Simulation summary

Nb3Co4Ag (space group P3m1, trigonal) by PET-OMat-S (machine-learned potential) -> E_form 0.3 eV atom⁻¹
Ag3TlGa2Se6 (space group I-4, tetragonal) by r2SCAN+SOC (remark: doubtful: it includes the strain energy of another functional's geometry) -> E_form -0.4 eV atom⁻¹
ordered ScSi0.25Ge0.75 (space group Cm, monoclinic) by BEEF-vdW (remark: doubtful: it includes the strain energy of another functional's geometry) -> E_form -0.8 eV atom⁻¹
HfMnCoPt (space group Pmmm) by BLYP -> E_form -0.5 eV atom⁻¹
ZnAl2HfN4 (space group I-42m, tetragonal) by RPA@r2SCAN (remark: doubtful: it includes the strain energy of another functional's geometry) -> E_form -1.2 eV atom⁻¹
Co3Zn2Sn (space group P-3m1, trigonal) by PBEsol -> E_form -0.1 eV atom⁻¹
VAg8 (space group I4/mmm) by PET-OMat-S (machine-learned potential) -> E_form 0.1 eV atom⁻¹
YPtAu4 (space group F-43m, cubic) by WC -> E_form -0.4 eV atom⁻¹